Computed values

[r²SCAN ΔSCF] amorphous InGaZnO4 of low density (5.53 g/cm³), O atom (neighbours Ga at 1.84 Å (which has 4 O), In at 2.10 Å (4 O), In at 2.14 Å (4 O); 3.48 Å from the defect) at an O vacancy (charge 0; the missing O was bonded to 3 In and 1 Zn; nearest metals In at 1.7 Å, Zn at 2.0 Å, In at 2.5 Å, In at 2.9 Å and In at 2.9 Å) (remark: not checked against measurements; a learned potential made the glass): core-level O 1s binding-energy shift (relative to its element's mean in the defect-free film) = 0.30 eV